{"formula": "cubic AlNiFeTi", "sg": "F4̄3m", "case": "ε_biax = +4.5% in the (001) plane", "xc": "EAM (force field)", "volume [Å³/atom]": 14.3}